Within ωB97M-V//ωB97X-D3(BJ), gaseous TiF2(NMe2) (name: (dimethylamido)difluorotitanium) is found to have a Ti 3d component of the MO emptied upon vertical ionization of 76 %, a Ti 4s component of the MO emptied upon vertical ionization of 16 %, an ionized-orbital character not attributable to occupied free-atom shells (vertical ionization) of 5 % and an rms radius of the orbital vacated by ionization without geometry relaxation of 1.2 Å.